DFT results

crystal  symmetry  system  theory  length of the most stretched Ir–Ir bond at 0% shear strain [Å]  length of the most stretched Ir–Ir bond at 1.4% shear strain [Å]  length of the most stretched Ir–Ir bond at 3.5% shear strain [Å]  length of the most stretched Ir–Ir bond at 7% shear strain [Å]  length of the most stretched Ir–Ir bond at 10.5% shear strain [Å]
cubic Ir  Fm-3m, #225  pure shear stress on the (111) plane in the [1-10] direction  r2SCAN  2.718  2.733  2.758  2.805  2.858